Calculated properties

At the r2SCAN level, a Zn atom (bonded to 4 O; 3.37 Å from the defect) at an O vacancy (charge 0; the missing O was bonded to 1 Ga and 3 Zn; nearest metals Zn at 1.4 Å, Ga at 1.7 Å, Zn at 1.9 Å, Zn at 2.4 Å and Zn at 3.4 Å) in non-crystalline Ga-Zn oxide of metal composition Ga:Zn = 1:2 (remark: such values missed their lab check; a learned potential made the glass) shows a quadrupole coupling C_Q of ⁶⁷Zn of -13.4 MHz and a field-gradient asymmetry η of 0.74.